formula & case & functional & remark & result \\
\hline
RuAl(110) with 1.0 Br per nm² on its terrace & etch step *AlBr + *Br → AlBr2(g) (the Al is an adatom, and takes Br from the terrace), 1.00 nm² cell & r2SCAN+rVV10 & not checked against measurements; its electronic state is in doubt; r2SCAN+rVV10's magnetism here may be an artefact; the open-shell product is less sure & desorption energy (E$_{des}$) of the gas-phase product 3.83 eV \\
hydroxylated low-cristobalite SiO$_{2}$(101) with 4.9 non-geminal silanols per nm² & etch step (*O)2(*S)SiF + HF(g) + HF(g) → (*O)(*S)SiF2 + *OH + HF(g) (HF breaking the Si-O back bond, with a second HF as the proton's relay; S in place of one of the site's O neighbours), 1.63 nm² cell & RPBE//r2SCAN+rVV10 & not checked against measurements; a better way to the gas may need less & desorption energy (E$_{des}$) of the gas-phase product 0.33 eV \\
otherwise clean Si(001)-(2×1) with the first atom dimerised to one Ga atom & reaction H* + H* → H2(g) (recombinative desorption) at neighbouring atoms of two dimers in one row (Si-H and Si-H), 2.36 nm² cell & RPBE//r2SCAN+rVV10 & not checked against measurements; a bare dimer is flat rather than buckled in some state; includes a rearrangement after desorption & E$_{des}$ of the gaseous product -0.25 eV \\
Ru(0001) with 1.0 F per nm² on its terrace & etch step *Ru + *F → RuF(g) (the Ru is an adatom, and takes F from the terrace), 1.01 nm² cell & r2SCAN+rVV10 & not checked against measurements; its electronic state is in doubt; the open-shell product is less sure & E$_{des}$ (from the most stable adsorbed form found) 5.82 eV \\
Si(100)-(2×1) surface with every surface dimer terminated by one F per atom & etch step (*Si)2(*SiF)Si• + PF5(g) → (*Si)2(*SiF)SiF + PF4(g) (the dangling bond taking F from PF5), 1.18 nm² cell & RPBE//r2SCAN+rVV10 & not checked against measurements; includes a rearrangement after desorption; its electronic state is in doubt & desorption energy (E$_{des}$) of the gas-phase product -1.45 eV \\
W(110) with a terrace Cl density of 3.5 per nm² & etch step *WOCl3 + *Cl → WOCl4(g) (the W is an adatom, and takes Cl from the terrace), 1.13 nm² cell & r2SCAN+rVV10 & not checked against measurements; its electronic state is in doubt & E$_{des}$ (from the most stable adsorbed form found) 5.13 eV \\
otherwise clean Si(001)-2×1, with its top three layers of Ge & reaction H* + H* → H2(g) (recombinative desorption) at neighbouring atoms of two dimers in one row (Ge-H and Ge-H), 2.36 nm² cell & rev-vdW-DF2//r2SCAN+rVV10 & not checked against measurements; a state with two lone dangling bonds may have a lower, spin-polarized form; includes a rearrangement after desorption & E$_{des}$ of the gaseous product -0.17 eV \\
LaF$_{3}$(0001) & ligand transfer F* + SiCl(CH3)3 → Cl* + SiF(CH3)3, which hands Cl to a top La atom (originally bonded to 9 F), 1.33 nm² cell & ωB97M-V//r2SCAN+rVV10 & not checked against measurements; includes a rearrangement after desorption & desorption energy (E$_{des}$) of the gas-phase product -0.29 eV \\